## trigonal LaZr2CN2 (P-3m1, trigonal), (01-12) facet
DFT (r2SCAN) results
surface energy: 1.17 J/m2

## orthorhombic Y2ThSiON4 (Fmm2, orthorhombic), (1 0 1) facet
DFT (r2SCAN) results
surface energy: 1.65 J/m2